{"compound": "Ga4TeSeS2", "system": "isolated sheet", "method": "DFT (PBEsol)", "orientationally averaged effective hole mass (harmonic average) [m_0]": 0.198}